Computed values

cubic PaCs2Cl6 (#225) | r2SCAN+rVV10 | rms displacement along one axis at 0 K (Cs) 0.053 Å | rms displacement along one axis at 0 K (Pa) 0.038 Å | rms displacement along one axis at 0 K (Cl) 0.070 Å
tetragonal ZnBeGe2As4 (#121) | r2SCAN | rms displacement along one axis at 0 K (Be) 0.067 Å | rms displacement along one axis at 0 K (Zn) 0.045 Å | rms displacement along one axis at 0 K (Ge) 0.040 Å | rms displacement along one axis at 0 K (As) 0.040 Å